With DFT-r2SCAN, we obtain for Ta5Ge (space group I-4) a net spin moment of 0.00 μB per atom. With DFT-r2SCAN, we obtain for the (101) surface of Rh2NbAl (space group P4/mmm) an E_surf of 2.67 J m⁻². Calculations on Co3Ge (space group P6_3/mmc) with DFT-r2SCAN (remark: the magnetic order is undecided) yield a net spin moment of 1.09 μB per atom. With DFT-HSE06, we obtain for CoPd2F6 (space group P4_2/mnm) an average altermagnetic spin splitting (HSE06) of 0.047 eV. With r2SCAN+DMFT at 600 K with a fixed double counting, we obtain for LaCo4Ni (space group P-6m2) (double counting: fixed, bands: r2scan, kelvin: 600) a share of the density of states projected onto magnetic ions at the poorer gap edge in dynamical mean-field theory (0 if there is no gap or a wide band sets it) of 0.00 %. Calculations on Nb2Cr4C3 (space group Pmma) with DFT-r2SCAN yield a net spin moment of 0.00 μB per atom. With r2SCAN+rVV10, we obtain for SbO(BF4) (space group P2_1) a mean atomic volume of 14.8 Å³ per atom. With r2SCAN+rVV10, we obtain for SiO2 (space group R-3) a ΔE_f of -3.02 eV/atom. Experimentally, SiO2 (phase not stated) has a formation enthalpy of -217.7 kcal/mol (298 K, crystalline). Calculations on LiFeAlH6 (space group P312) with DFT-r2SCAN yield a ΔE_f of -0.23 eV/atom. With DFT-r2SCAN, we obtain for Zr2Nb2C3(1 0 1) surface (space group C2/m) a work function φ of 3.64 eV. Calculations on BaSrLuBiO6 (space group Pc) with r2SCANh yield a calculated E_g (direct) of 3.61 eV, a crystal density of 7.85 g/cm^3 and a decomposition energy ΔE_d (compound minus competing phases) of 13 meV per atom. Calculations on Sc3Rh3SiP2 (space group P-62m) with DFT-r2SCAN yield a crystal density of 6.47 g/cm^3, a decomposition energy ΔE_d (compound minus competing phases) of -69 meV per atom, an E_coh per atom of 5.82 eV/atom and a DOS at E_F of 0.54 per eV per atom. With DFT-r2SCAN, we obtain for FePd2Au (space group I4/mmm) a ΔE_f of -0.14 eV/atom. Calculations on Cr2O5 (space group Pmmn) with r2SCAN+U yield a rigidity modulus of 29 GPa and a modulus of elasticity of 72 GPa. With DFT-r2SCAN, we obtain for ZrO(CO3) (space group P21/c) a ΔE_f of -2.50 eV/atom. Calculations on Fe5ZnN2 (space group Cmmm) with DFT-r2SCAN yield a bulk modulus B_0 of 192 GPa. With r2SCAN+U fit to orders, we obtain for Na4CrF6 (space group P4/mmm) (transition: Néel) a mean-field T_N from exchange constants fitted to magnetic orderings of 176 K, a Curie-Weiss temperature from energy mapping of -176 K, a magnon bandwidth W from a fit to the energies of magnetic configurations of 23 meV and a magnon speed from a fit to the energies of magnetic configurations of 14.9 km s⁻¹. Calculations on BaYCuFeO5 (space group P4mm) with r2SCAN+U yield a ΔE_f of -2.49 eV/atom. With DFT-r2SCAN, we obtain for MnAlSi (space group P4/mmm) a rigidity modulus of 153 GPa and a modulus of elasticity of 361 GPa. Calculations on Co2Ni4B (space group P4/nbm) with DFT-r2SCAN yield a ΔE_f of -0.11 eV/atom. With r2SCAN+rVV10, we obtain for Cs4CuGaTe4 (space group P-1) a mean atomic volume of 42.8 Å³ per atom. With DFT-r2SCAN, we obtain for KBiScOsO6(11-20) surface (space group R3) an E_surf of 1.02 J m⁻². Calculations on Ga3Se4 (space group P-3m1) with r2SCAN+rVV10 yield a calculated E_g (direct) of 1.35 eV. Calculations on SrV2O4Se2 (space group P-1) with r2SCAN+U yield a mean atomic volume of 18.1 Å³ per atom. With DFT-r2SCAN, we obtain for SrSn4 (space group R-3m) a rigidity modulus of 24 GPa and a modulus of elasticity of 60 GPa. Calculations on Zn2GeO3 (space group P-1) with DFT-r2SCAN yield a ΔE_f of -1.52 eV/atom. Calculations on VWN3 (space group C2/c) with DFT-r2SCAN yield a crystal density of 9.04 g/cm^3, a decomposition energy ΔE_d (compound minus competing phases) of 155 meV per atom, an E_coh per atom of 6.07 eV/atom and a DOS at E_F of 0.33 per eV per atom. With DFT-r2SCAN, we obtain for CaMnSiO4F (space group P-1) a ΔE_f of -2.98 eV/atom. Calculations on ScZn2Ge3 (space group P3m1) with DFT-r2SCAN yield a crystal density of 5.73 g/cm^3, a decomposition energy ΔE_d (compound minus competing phases) of 52 meV per atom, an E_coh per atom of 3.37 eV/atom and a DOS at E_F of 0.17 per eV per atom. Calculations on PdRu2O4 (space group P-1) with DFT-r2SCAN yield a largest atomic magnetic moment of 0.22 Bohr magnetons, a saturation magnetization of 0.00 T, an absolute spin polarisation at the Fermi level of 0.00 % and an energy of the lowest non-ferromagnetic order relative to the ferromagnetic state of -6 meV per magnetic atom. Calculations on LuB3O6 (space group Pca2_1) (without spin polarization) with DFT-r2SCAN yield a crystal density of 5.92 g/cm^3 and an E_coh per atom of 6.84 eV/atom. With DFT-r2SCAN, we obtain for V2Fe3RuBeSi (space group Pmm2) a rigidity modulus of 158 GPa and a modulus of elasticity of 395 GPa.